DFT results

Within MACE-MPA-0 (machine-learned potential), CoMg4 (No. 15) (remark: without LO-TO splitting) is found to have a maximum zone-center phonon frequency (no LO-TO splitting) of 259 1/cm.
Within PET-OMat-S (machine-learned potential), La2Pt3NiIn2 (P3m1) (remark: without LO-TO splitting) is found to have a maximum zone-center phonon frequency (no LO-TO splitting) of 164 1/cm.
Within DFT (PBEsol), Ta2ZrSi2 (No. 127) (remark: without LO-TO splitting) is found to have a maximum zone-center phonon frequency (no LO-TO splitting) of 459 1/cm.
Mn2Ni4Zn3 (C2/m) was studied in MACE-MPA-0 (machine-learned potential) (remark: without LO-TO splitting), where its maximum zone-center phonon frequency (no LO-TO splitting) equals 239 1/cm.
TiCuSb (I4/mmm) was studied in DFT (PBEsol) (remark: without LO-TO splitting), where its maximum zone-center phonon frequency (no LO-TO splitting) equals 271 1/cm.
InAuPd4 (No. 12) was studied in PET-MAD-S 1.6 (machine-learned potential) (remark: without LO-TO splitting), where its maximum zone-center phonon frequency (no LO-TO splitting) equals 189 1/cm.
ordered ScIn0.8Ga0.2 (No. 123) was studied in DFT (PBEsol) (remark: without LO-TO splitting), where its maximum zone-center phonon frequency (no LO-TO splitting) equals 211 1/cm.
Within SevenNet-0 (machine-learned potential), YWN3 (C2/m) (remark: doubtful: it relaxed to a cell whose proportions differ from the given one's by over 8%; without LO-TO splitting) is found to have a maximum zone-center phonon frequency (no LO-TO splitting) of 786 1/cm.
Within DFT (PBEsol), V7Si (I4/mmm) (remark: without LO-TO splitting) is found to have a maximum zone-center phonon frequency (no LO-TO splitting) of 361 1/cm.
FeRuTi6 (No. 139) was studied in PET-OMat-S (machine-learned potential) (remark: without LO-TO splitting), where its maximum zone-center phonon frequency (no LO-TO splitting) equals 303 1/cm.
Co5Pd (P4/mmm) was studied in SevenNet-l3i5 (machine-learned potential) (remark: without LO-TO splitting), where its maximum zone-center phonon frequency (no LO-TO splitting) equals 272 1/cm.
Within DFT (PBEsol), CuAg7 (No. 65) (remark: without LO-TO splitting) is found to have a maximum zone-center phonon frequency (no LO-TO splitting) of 185 1/cm.
Within MACE-MPA-0 (machine-learned potential), GaIrFeTi (No. 216) (remark: without LO-TO splitting) is found to have a maximum zone-center phonon frequency (no LO-TO splitting) of 225 1/cm.
Within DFT (PBEsol), Sr2ScO3Cl (P4/nmm) (remark: without LO-TO splitting) is found to have a maximum zone-center phonon frequency (no LO-TO splitting) of 652 1/cm.
Within PET-OMat-S (machine-learned potential), V2Sr3O8 (No. 5) (remark: without LO-TO splitting) is found to have a maximum zone-center phonon frequency (no LO-TO splitting) of 863 1/cm.
BiAgF4 (No. 109) was studied in DFT (r2SCAN) (remark: without LO-TO splitting), where its maximum zone-center phonon frequency (no LO-TO splitting) equals 473 1/cm.
Ni5PdCo2 (No. 160) was studied in EAM (force field) (remark: without LO-TO splitting), where its maximum zone-center phonon frequency (no LO-TO splitting) equals 311 1/cm.
Within PET-OMAD-S (machine-learned potential), In3Ga2P4Sb (R3m) (remark: without LO-TO splitting) is found to have a maximum zone-center phonon frequency (no LO-TO splitting) of 348 1/cm.
Pt3CaSi (No. 107) was studied in DFT (PBEsol) (remark: without LO-TO splitting), where its maximum zone-center phonon frequency (no LO-TO splitting) equals 477 1/cm.
Within DFT (PBEsol), IrRhAl4 (C2/m) (remark: without LO-TO splitting) is found to have a maximum zone-center phonon frequency (no LO-TO splitting) of 437 1/cm.
VTiGe (No. 139) was studied in DFT (PBEsol) (remark: without LO-TO splitting), where its maximum zone-center phonon frequency (no LO-TO splitting) equals 326 1/cm.
AgBa2 (No. 139) was studied in MACE-MPA-0 (machine-learned potential) (remark: without LO-TO splitting), where its maximum zone-center phonon frequency (no LO-TO splitting) equals 76 1/cm.
Within PET-OMat-S (machine-learned potential), Zn2PdCo (No. 123) (remark: without LO-TO splitting) is found to have a maximum zone-center phonon frequency (no LO-TO splitting) of 232 1/cm.
Within DFT (PBEsol), CrNa2O4 (No. 121) (remark: without LO-TO splitting) is found to have a maximum zone-center phonon frequency (no LO-TO splitting) of 912 1/cm.
Within MACE-MPA-0 (machine-learned potential), Sn6Pd4La (No. 121) (remark: without LO-TO splitting) is found to have a maximum zone-center phonon frequency (no LO-TO splitting) of 181 1/cm.
Li2HCl (No. 166) was studied in DFT (PBEsol) (remark: without LO-TO splitting), where its maximum zone-center phonon frequency (no LO-TO splitting) equals 752 1/cm.
Within SevenNet-l3i5 (machine-learned potential), Sc6MnGa5 (Immm) (remark: without LO-TO splitting) is found to have a maximum zone-center phonon frequency (no LO-TO splitting) of 231 1/cm.
Within DFT (PBEsol), HfTiCrN3 (No. 156) (remark: not the ground state; without LO-TO splitting) is found to have a maximum zone-center phonon frequency (no LO-TO splitting) of 595 1/cm.
Within MACE-MPA-0 (machine-learned potential), Sn4NiPd (No. 123) (remark: without LO-TO splitting) is found to have a maximum zone-center phonon frequency (no LO-TO splitting) of 156 1/cm.
AlCu2Pd (No. 216) was studied in EAM (force field) (remark: without LO-TO splitting), where its maximum zone-center phonon frequency (no LO-TO splitting) equals 252 1/cm.
Sr2FeAuO6 (R-3) was studied in DFT (PBEsol) (remark: not the ground state; doubtful; without LO-TO splitting), where its maximum zone-center phonon frequency (no LO-TO splitting) equals 550 1/cm.
Within DFT (PBEsol), VCsSe3 (No. 20) (remark: without LO-TO splitting) is found to have a maximum zone-center phonon frequency (no LO-TO splitting) of 377 1/cm.